Crystal & System & Functional & Remark & Result \\
\hline
GeSe with an amorphous structure & reaction Ge-Se + HF → Ge-F + H-Se of one molecule with one Ge-Se bond, after reaction at a typical 2.4 Å bond between the Ge under attack (4 Se neighbors) and the leaving Se (2 Ge neighbors, bond angle 98°) & r2SCAN+rVV10 & a learned potential made the glass & Bader atomic charge Q of the attacked germanium centre 1.31 e; atoms-in-molecules (AIM) net charge of the leaving selenium -0.20 e; QTAIM charge of the molecule's F atom -0.75 e; Bader charge of the transferred hydrogen -0.02 e \\
GeSe2 with an amorphous structure & reaction Ge-Se + NH3 → Ge-NH2 + H-Se of one molecule with one Ge-Se bond, at one 2.4 Å bond picked for a low product, with the attacked Ge bonded to 4 Se, and the leaving Se to 1 Se and 1 Ge at an angle of 108° to the bond, before the molecule comes & r2SCAN+rVV10 & a learned potential made the glass & Bader atomic charge Q of the attacked germanium centre 0.94 e; atoms-in-molecules (AIM) net charge of the leaving selenium -0.17 e \\